Simulation summary

amorphous InGaZnO4, Zn atom (bonded to 3 O and 1 H; to 4 O without the defect; 1.79 Å from the defect) at interstitial H (charge -1; as H on metal; nearest metals Ga at 1.7 Å, Zn at 1.8 Å, Ga at 2.9 Å, Zn at 2.9 Å and Ga at 3.2 Å)
functional: HSE06 on r2SCAN geometries
remark: such values missed their lab check; a learned potential made the glass; usually not the lowest form at this charge
nuclear quadrupole coupling constant C_Q of ⁶⁷Zn: 24.6 MHz